DFT results

A Ca_Ga-Sn_Ga pair in beta-gallium oxide (minimum-energy configuration at every charge state) was studied in HSE06 (remark: the supercell may bias an open shell's anisotropy; not checked against measurements), where its linear strain dependence of the formation energy under in-plane biaxial tension on (001), defect charge +1, Fermi level pinned at the valence band edge equals -321 meV/% and its dE_f/dε (uniaxial stress ∥ [100], tensile ε > 0, q = +1, EF = E_VBM) equals -64 meV/%.

A Ca_Al-F_O pair in α-alumina (No. 167) (minimum-energy configuration at every charge state) was studied in HSE06 (remark: the supercell may bias an open shell's anisotropy; not checked against measurements), where its linear strain dependence of the formation energy under in-plane biaxial tension on (001), defect charge +1, Fermi level pinned at the valence band edge equals -277 meV/%, its dE_f/dε for uniaxial stress ∥ [100] (ε > 0 in tension, q = +1, EF = E_VBM, min. over orientations) equals -148 meV/% and its strain coefficient of the formation energy (tension positive) for uniaxial loading along [100] with free lateral relaxation, most positive over orientations, charge +1, Fermi level at EV equals -50 meV/%.

N on O's site next to N on O's site in MgO (Fm-3m) (in its lowest form at each charge) was studied in DD-r²SCAN (remark: the supercell may bias an open shell's anisotropy; not checked against measurements), where its min. slope of formation energy vs. (001) biaxial tensile strain across orientational variants of the defect, q = -1, EF = VBM equals -123 meV/%, its upper bound over defect orientations of the formation energy change per unit tensile biaxial strain in the (001) plane, charge -1, Fermi level at VBM equals -92 meV/%, its dE_f/dε for uniaxial stress ∥ [110] (ε > 0 in tension, q = -1, EF = E_VBM, min. over orientations) equals -92 meV/% and its strain coefficient of the formation energy (tension positive) for uniaxial loading along [110] with free lateral relaxation, most positive over orientations, charge -1, Fermi level at EV equals 6 meV/%.

Sc on Y's site in cubic Y2O3 (Ia-3) (in its lowest form at each charge) was studied in HSE06 (remark: the supercell may bias an open shell's anisotropy; not checked against measurements), where its min. slope of formation energy vs. (001) biaxial tensile strain across orientational variants of the defect, q = +1, EF = VBM equals 26 meV/%, its upper bound over defect orientations of the formation energy change per unit tensile biaxial strain in the (001) plane, charge +1, Fermi level at VBM equals 95 meV/%, its dE_f/dε for uniaxial stress ∥ [110] (ε > 0 in tension, q = +1, EF = E_VBM, min. over orientations) equals 4 meV/% and its strain coefficient of the formation energy (tension positive) for uniaxial loading along [110] with free lateral relaxation, most positive over orientations, charge +1, Fermi level at EV equals 44 meV/%.